First-principles data

1. SrCuSeF (P4/nmm, tetragonal), antimony atom occupying a selenium lattice site, 1-in-8 replacement: r²SCAN+D3(BJ) (remark: doubtful) total magnetic moment per cell 0.333 μB, largest local spin magnetic moment μ_spin 0.051 μB
2. La6Sn2Te3S (P-1, triclinic), neutral tin-on-tellurium antisite defect (site 1 of 2), 36-atom supercell, referenced to the pure elements: DFT (PBEsol) formation energy E_f 1.84 eV
3. La4As3N (Pm-3m, cubic): MACE-MPA-0 (machine-learned potential) B0 68 GPa
4. Yb-Ga compound YbGa (Pm-3m, cubic): DFT (PBEsol) (remark: doubtful: two programs disagree under PBEsol) electronic density of states near the Fermi level (within about 0.2 eV) 0.447 states/eV per atom, mean Fermi speed 8.008 10⁵ m/s, stiffness matrix element C11 66.09 GPa, stiffness matrix element C12 37.24 GPa, Poisson's ratio νH in the Hill approximation 0.222, isotropic aggregate VP 3.108 km s⁻¹
5. V-W-Ru compound V4WRu, (110)-oriented slab, about 8 Å thick, with rhodium in place of the outermost ruthenium: DFT (PBEsol) (remark: doubtful: the cells may be in different spin or electronic states, so their differences needn't come from the stated change) workfunction 4.76 eV
6. Mg3CuS2Te2 (C2, monoclinic): DFT (r2SCAN) electronic density of states near the Fermi level (within about 0.4 eV) 0.431 states/eV per atom
7. NaPt3O4 (sodium platinum oxide) (Pm-3n, cubic): DFT (r2SCAN) electronic density of states near the Fermi level (within about 0.4 eV) 0.178 states/eV per atom
8. Hf2AlN (hafnium aluminum nitride) (R-3m, rhombohedral), neutral hafnium monovacancy, 28-atom supercell, referenced to the pure elements: DFT (r2SCAN) formation energy E_f 2.40 eV
9. Ru4Rh5 (I4/mmm): hybrid DFT (HSE06) (remark: doubtful: it includes the strain energy of another functional's geometry) E_f 0.02 eV atom⁻¹
10. 6H-BaFeO3 (P63/mmc, hexagonal): optPBE-vdW E_f -2.23 eV atom⁻¹
11. Ga4NP2As (Pm, monoclinic), sulfur atom occupying a nitrogen lattice site, 1-in-4 replacement: r²SCAN+rVV10 energy of substitution -1.03 eV
12. Mg-Au-Zn compound MgAu3Zn4 (C2/m, monoclinic), (010) face, 3.6 Å thick film: DFT (r2SCAN) surface energy σ 1.03 J/m²